Calculated properties

According to AK13, rhombohedral RaPbSe2 [R-3m, rhombohedral] has a calculated smallest direct gap of 2.773 eV. According to HSE06 hybrid DFT, trigonal MgCdZnS3 [P3m1, trigonal] (-3.6% (0001) biaxial strain, out-of-plane dimension fixed) has a calculated smallest direct gap of 2.837 eV.